Computed values

Compound, Space group, Functional, Remark, Result, lab value
TiNb5Co6, Immm, r²SCAN, -, worst-axis resistivity scaling figure of merit ρ0 × λ 17.1 ×10⁻¹⁶ Ω m²; spin polarization P of the electric current -8 %, -
BaInIO6, P312, r²SCAN, -, In quadrupolar coupling constant CQ (absolute value) 141 MHz; highest nuclear quadrupole resonance frequency of indium 23.5 MHz; Vzz at the I nucleus 1.57 ×10²¹ V/m²; I quadrupolar asymmetry parameter ηQ 0.00; I quadrupolar coupling constant CQ (absolute value) 26.1 MHz; highest nuclear quadrupole resonance frequency of iodine 7.83 MHz, -
V2O5, Pnma, r2SCAN+rVV10 shifted to the HSE06 gap, -, static refractive index n(0) 2.06; high-frequency dielectric constant ε∞ 4.26; n at 589 nm 2.14; Δn(λ → ∞) 0.043; Δn(589 nm) 0.032; Abbe number 19, "V2O5 (Pmmn): refractive index 2.42, electronic permittivity 4"
MoSe4Br, P-1, r2SCAN+rVV10, -, Vzz at the Mo nucleus 2.40 ×10²¹ V/m²; Mo quadrupolar asymmetry parameter ηQ 0.83; Mo quadrupolar coupling constant CQ (absolute value) 1.28 MHz; highest nuclear quadrupole resonance frequency of molybdenum 0.347 MHz; Vzz at the Br nucleus 28.7 ×10²¹ V/m²; Br quadrupolar asymmetry parameter ηQ 0.33, -
hexagonal TaB2, -, r²SCAN, -, elastic modulus c11 624 GPa; elastic modulus c12 147 GPa; elastic modulus c13 218 GPa; elastic modulus c33 455 GPa; elastic modulus c44 220 GPa, -
LaSc5Ru6, Immm, r²SCAN, -, elastic modulus c44 44.3 GPa; elastic modulus c55 90.6 GPa; elastic modulus c66 43.1 GPa, -
BaRh4Ge6, I-42m, r²SCAN, -, partial DOS of Ba 5d states at EF per eV and Ba atom 0.17; partial DOS of Rh 4d states at EF per eV and Rh atom 0.31; partial DOS of Ge 4s states at EF per eV and Ge atom 0.017; partial DOS of Ge 4p states at EF per eV and Ge atom 0.21, -
Cs4LaPm3Se8, R-3m, r2SCAN+rVV10 shifted to the HSE06 gap, -, static refractive index n(0) 2.28; high-frequency dielectric constant ε∞ 5.19; n at 589 nm 2.44; Δn(λ → ∞) 0.089; Δn(589 nm) 0.126; lowest photon energy with direct absorption coefficient α_dir ≥ 1 μm⁻¹ 3.06 eV, -
Mg4Pd2Ag3, P-3m1, r²SCAN, -, B0 86 GPa, -
Ce3NiPt2Pb2Sn, Amm2, r²SCAN, -, worst-axis resistivity scaling figure of merit ρ0 × λ 51.9 ×10⁻¹⁶ Ω m²; spin polarization P of the electric current -6 %, -
Tl2ZrBr2Cl4, C2/m, r2SCAN+rVV10, -, enthalpy of formation -1.67 eV/atom, -
Ag5Fe2F12, C2/m, r2SCAN+U, -, net magnetic moment μ 0.00 μB/atom, -
BaMgAgGa2, Imm2, r²SCAN, "metallic, and in good metals electrons carry most of the heat", bulk/shear modulus ratio 1.87; speed of sound (longitudinal) 3.82 km/s; shear sound velocity 2.13 km/s; mean sound velocity vm 2.38 km/s; Debye temperature 245 K; minimal lattice thermal conductivity (k_min) 0.54 W/m·K, -
La2MnNi3As4, P-4m2, r²SCAN, -, maximum integrated spin magnetization within an atomic sphere 3.71 μB, -
C10H11N3O, Cc, r2SCAN+rVV10, -, electron effective mass for density of states calculations 7.8 mₑ; conduction band effective density of states Nc at 300 K 5.5e+20 cm^-3; energy difference between the first and second conduction bands 0.00 eV; hole effective mass 3.8 mₑ; valence band DOS mass 4.5 mₑ; VB effective density of states at 300 K 2.4e+20 cm^-3, -
MgZrAu, P6_3/mmc, r²SCAN, -, position of the reflectivity dip 510 nm; minimum reflectance of the dip 46 %, -
ordered Ba0.25Sr0.25Ca0.5Te, P2/m, r2SCAN+rVV10, -, elastic modulus c44 31.0 GPa; elastic modulus c55 31.1 GPa; elastic modulus c66 23.2 GPa; elastic modulus c15 -10.0 GPa; elastic modulus c25 10.1 GPa; elastic modulus c35 0.1 GPa, -
Sr2Au3InGa4, P-4m2, r²SCAN, -, lightness (L*) 84; CIE 1976 a* coordinate -6; color parameter b* 8; C* value in CIELAB color space 11, -
Mg3ZrRh4, P4/mmm, r²SCAN, -, lightness (L*) 79; CIE 1976 a* coordinate 0.00; color parameter b* 4; C* value in CIELAB color space 4, -
As6O13, P2_1/m, r²SCAN, -, splitting of the top two valence bands 0.00 eV, -
Ag3SnP7, P21/m, r²SCAN, -, ⟨V_Bader⟩(Ag) 20.6 Å^3; ⟨V_Bader⟩(Sn) 20.8 Å^3; ⟨V_Bader⟩(P) 19.8 Å^3, -
TlMoHCl6, P1, r2SCAN+U+rVV10, -, mean atomic volume 25.5 Å^3/atom, -
Zr4PdAs, P4/mcc, r²SCAN, -, average QTAIM charge of Zr 0.81 e; average QTAIM charge of Pd -1.70 e; average QTAIM charge of As -1.54 e, -
BaAgCu2Cl6, P-1, r2SCAN+U+rVV10, -, average QTAIM charge of Ag 0.75 e; average QTAIM charge of Ba 1.63 e; average QTAIM charge of Cu 0.73 e; average QTAIM charge of Cl -0.64 e, -